Calculated properties

La3Mg2Sb3O14 [R-3m] by r2SCAN meta-GGA → E(VB) − E(VB−1) 0.00 eV
ICl [P21/c, No. 14] by r²SCAN+rVV10 → E(VB) − E(VB−1) 0.00 eV
Sm2(SeO3)3 [P-1, No. 2] by r2SCAN meta-GGA → E(VB) − E(VB−1) 0.01 eV
CdBeO2 [Pna21] by r2SCAN meta-GGA → E(VB) − E(VB−1) 0.00 eV